Task: estimate the r²SCANh result for monoclinic PbY8Ta3O21 (C2, no. 5).
Answer: computed E_gap with SO coupling 1.81 eV, volumetric mass density 6.78 g/cm3 and energy relative to competing phases 17 meV per atom